Simulation summary

formula & case & theory & remark & second-lowest minority-spin Mn d conduction-band level, mean energy above the VBM [eV] & bottom of the second-lowest minority-spin Mn d level in the conduction band above the valence band edge [eV] & top of the second-lowest minority-spin Mn d level in the conduction band above the valence band edge [eV] & filling of the second minority-spin Mn d level counted up from the lowest, in the conduction band [%] & fraction on Mn of the second-lowest minority-spin Mn d level in the conduction band [%] \\
\hline
β-Ga$_{2}$O$_{3}$ (C2/m) with 4.17% Mn occupancy of the Ga sublattice (N_Mn = 1.6×10²¹ cm⁻³) & neutral dopant in a periodic supercell, site coordinated by 6 O, undoped r2SCAN lattice parameters, C$_{s}$ site symmetry, without SOC & HSE06 on r²SCAN geometries & not checked against measurements; another form is close in energy, and other methods may prefer it & 6.42 & 6.36 & 6.54 & 0.0 & 63 \\